Computed values

Q: What does PBEsol give for CsRb2Ga9 in I-4m2 (remark: doubtful: it includes the strain energy of another functional's geometry)?
A: The mixing enthalpy with respect to I-4m2 RbGa$_{3}$ and I-4m2 CsGa$_{3}$ is 2.480 meV per atom.